(001)-oriented polar orthorhombic Hf$_{0.5}$Zr$_{0.5}$O$_2$ (space group Pca2_1) between short-circuited (110)-oriented tungsten electrodes, 8 cation planes thick, ordered alloy, at -1% biaxial strain, bcc W strained to fit the film, abrupt single-domain model, polarization counted from cubic fluorite, planes counted from the interface that the polarization points away from by r2SCAN+rVV10 (remark: not checked against measurements) => layer-resolved density of states at E$_F$ for cation layer 1 0.089 per eV per cation, layer-resolved density of states at E$_F$ for cation layer 2 0.0046 per eV per cation, layer-resolved density of states at E$_F$ for cation layer 3 0.00024 per eV per cation, layer-resolved density of states at E$_F$ for cation layer 4 1.8e-05 per eV per cation, layer-resolved density of states at E$_F$ for cation layer 5 4.5e-05 per eV per cation, layer-resolved density of states at E$_F$ for cation layer 6 0.00056 per eV per cation
short-circuited metal-insulator-metal stack (metal: Al(111), insulator: wurtzite Al$_{0.67}$Sc$_{0.33}$N(0001)), 8 cation planes thick, ordered alloy with zigzag chains of the rarer cation, fcc Al strained to fit the film, abrupt single-domain model, with 1/3 F added for each outermost cation at its top interface, polarized away from the top interface, planes counted from the interface that the polarization points away from by r2SCAN+rVV10 (remark: not checked against measurements; an electrode reconstructed) => layer-resolved density of states at E$_F$ for cation layer 1 0.0047 per eV per cation, layer-resolved density of states at E$_F$ for cation layer 2 0.00076 per eV per cation, layer-resolved density of states at E$_F$ for cation layer 3 7.5e-05 per eV per cation, layer-resolved density of states at E$_F$ for cation layer 4 2.6e-05 per eV per cation, layer-resolved density of states at E$_F$ for cation layer 5 0.00011 per eV per cation, layer-resolved density of states at E$_F$ for cation layer 6 0.00046 per eV per cation
(001)-oriented polar orthorhombic Hf$_{0.5}$Zr$_{0.5}$O$_2$ (space group Pca2_1) between short-circuited (110)-oriented molybdenum electrodes, 8 cation planes thick, ordered alloy, at +1% biaxial strain, bcc Mo strained to fit the film, abrupt single-domain model, polarization counted from cubic fluorite, planes counted from the interface that the polarization points away from by r2SCAN+rVV10 (remark: not checked against measurements) => layer-resolved density of states at E$_F$ for cation layer 1 0.098 per eV per cation, layer-resolved density of states at E$_F$ for cation layer 2 0.0061 per eV per cation, layer-resolved density of states at E$_F$ for cation layer 3 0.00035 per eV per cation, layer-resolved density of states at E$_F$ for cation layer 4 3.3e-05 per eV per cation, layer-resolved density of states at E$_F$ for cation layer 5 7.6e-05 per eV per cation, layer-resolved density of states at E$_F$ for cation layer 6 0.0011 per eV per cation
(111)-oriented polar orthorhombic Hf$_{0.5}$Zr$_{0.5}$O$_2$ (space group Pca2_1) between short-circuited (0001)-oriented ruthenium electrodes, 6 cation planes thick, ordered alloy, hcp Ru strained to fit the film, abrupt single-domain model, polarization counted from cubic fluorite, polarized from bottom to top, with one added H atom just under cation plane 6 from the bottom (by its place in the cubic fluorite), one per 45 Å², neutral cell, planes counted from the interface that the polarization points away from by r2SCAN+rVV10 (remark: not checked against measurements) => layer-resolved density of states at E$_F$ for cation layer 1 0.092 per eV per cation, layer-resolved density of states at E$_F$ for cation layer 2 0.0054 per eV per cation, layer-resolved density of states at E$_F$ for cation layer 3 0.00028 per eV per cation, layer-resolved density of states at E$_F$ for cation layer 4 0.00031 per eV per cation, layer-resolved density of states at E$_F$ for cation layer 5 0.0067 per eV per cation, layer-resolved density of states at E$_F$ for cation layer 6 0.14 per eV per cation